Computed values

| crystal | case | theory | remark | thermochemical threshold at 0 K [eV] |
|---|---|---|---|---|
| the gas-phase dissociative electron attachment e⁻ + MoOCl(OEt) → MoCl(OEt) + O⁻ | - | r2SCAN-D4//ωB97X-D3(BJ) | not checked against measurements | 5.35 |
| gas-phase dissociative electron attachment e⁻ + GeMe3Cl → GeMe2Cl⁻ + CH3 | - | r2SCAN-D4//ωB97X-D3(BJ) | not checked against measurements | 1.22 |
| gas-phase ion-pair formation e⁻ + (CF3)2C=CH2 → CF3CCH2⁻ + CF3⁺ + e⁻ | parent molecule: hexafluoroisobutene | CCSD(T)//ωB97X-D3(BJ) | not checked against measurements | 11.70 |
| gas-phase dissociative ionization e⁻ + MoMeCl3 → MoCl3 + CH3⁺ + 2 e⁻ | - | r2SCAN-D4//ωB97X-D3(BJ) | not checked against measurements | 12.45 |
| neutral loss of SiH3 on electron ionization of gaseous SnH3(SiH3) (products: SnH3⁺ + SiH3 + 2 e⁻) | - | CCSD(T)//ωB97X-D3(BJ) | not checked against measurements | 10.45 |
| gas-phase electron–AsF2Br collision process yielding the AsF2⁺ fragment ion, a neutral Br atom and 2 free electrons | - | ωB97M-V//ωB97X-D3(BJ) | not checked against measurements | 11.79 |
| the gas-phase dissociative electron attachment e⁻ + TiF2 → TiF⁻ + F | - | r2SCAN-D4//ωB97X-D3(BJ) | not checked against measurements | 5.72 |
| ionizing electron–HfF3(OH) collision producing HfF3 + OH⁺ + 2e in the gas phase | - | B2GP-PLYP-D3(BJ)//ωB97X-D3(BJ) | not checked against measurements | 18.73 |